First-principles data

Formula, Symmetry, Case, Functional, Remark, Result
hexagonal La2O3, -, "(Y_{La} + F_{O}) complex, charge +1, on the O site with 6 La at 2.73 Å, atom: Y with 6 O at 2.20 to 2.58 Å and 1 F at 2.86 Å, part of the defect", r2SCAN ΔSCF, "such values missed their lab check, which had only other elements", "Y 3d core-level shift with respect to Y_La in the 0 charge state 0.10 eV; initial-state term of ΔE_B(Y 3d) (reference: Y on the La site, defect charge 0) 0.07 eV; final-state component of the Y 3d CLS (vs. Y_La with q = 0) 0.03 eV"
corundum (Al2O3), -, "(Y_{Al} + La_{Al}) complex, charge 0, atom: Y with 10 O at 2.04 to 3.06 Å, part of the defect", HSE06 ΔSCF on r2SCAN geometries, "such values missed their lab check, which had only other elements", Y 3d core-level shift with respect to Y_Al in the 0 charge state 0.10 eV
alpha-SnO, #129, "(H_{i} + Y_{Sn}) complex, charge 0, atom: Y with 1 H at 2.06 Å and 4 O at 2.22 to 2.23 Å, part of the defect", PBEsol ΔSCF on r2SCAN geometries, "such values missed their lab check, which had only other elements; less sure, as charge may have moved towards the hole", Y 3d core-level shift with respect to Y_Sn in the +1 charge state -0.76 eV